Calculated properties

Within r²SCAN, Al on Ru's site at the I1 stacking fault on (0001) in Ru (P63/mmc) (remark: not checked against measurements; the reference site may not be converged) is found to have a segregation energy (on the site nearest the fault plane, negative if bound) of -0.253 eV.
The Li interstitial at SF(4,1) on (0001) in hexagonal SiC (silicon carbide) (P6$_3$mc, #186) (4H polytype, Zhdanov notation read towards the Si face, charge state +1) was studied in r²SCAN (VASP) (remark: not checked against measurements; uncertain by about 0.005 eV from the potential step across the fault), where its segregation energy (on the lowest site in or beside the fault, negative if bound, from the side of the polar fault on which the guest's energy is lower) equals 0.011 eV.